First-principles data

Calculations on cubic Si₃As₄ (space group I4̄3d) with AM05 (remark: doubtful) yield a density of states within about 0.4 eV of the Fermi level of 0.295 states/eV per atom.
With PBE, we obtain for orthorhombic Ta₃CN₂ (space group Imm2) (+1.12% shear strain between [001] and [100]) a density of states within about 0.4 eV of the Fermi level of 0.230 states/eV per atom.
Calculations on cubic BaPbFeBiO₆ (space group F4̄3m) (spins ferromagnetic) with PBEsol (remark: doubtful) yield a density of states within about 0.4 eV of the Fermi level of 0.202 states/eV per atom and a spin polarisation near the Fermi level of -69.34 %.
Calculations on hexagonal HfV₄C₃ (space group P6₃/mmc) with r2SCAN yield a density of states within about 0.4 eV of the Fermi level of 0.669 states/eV per atom.